First-principles data

At the DFT-HSE06 level, a vacant Sn site (Va$_{Sn}$) in rutile SnO$_2$ (charge -2, spin 1, about Ci symmetry, nucleus: Sn with 6 O at 2.06 to 2.08 Å, 3.57 Å from the atom with the most spin, mean of 2 alike) (remark: this charge is never the stable one; the isotropic part lacks core polarization) shows a principal ¹¹⁹Sn hyperfine coupling constant of smallest magnitude of 10.7 MHz, an intermediate-magnitude principal component of the tin-119 hyperfine interaction of 11.7 MHz and a largest-magnitude principal value of the ¹¹⁹Sn hyperfine tensor of 12.2 MHz. At the DFT-HSE06 level, a Sn–vacancy defect pair (Sn$_{Si}$–Va$_{Si}$) in c-Si (charge +1, spin 1/2, about C2h symmetry, nucleus: Sn with 6 Si at 2.87 to 2.89 Å, part of the defect, 2.87 Å from the atom with the most spin) (remark: sensitive to the k-mesh; the isotropic part lacks core polarization) shows a principal ¹¹⁹Sn hyperfine coupling constant of smallest magnitude of 513 MHz, an intermediate-magnitude principal component of the tin-119 hyperfine interaction of 527 MHz and a largest-magnitude principal value of the ¹¹⁹Sn hyperfine tensor of 582 MHz.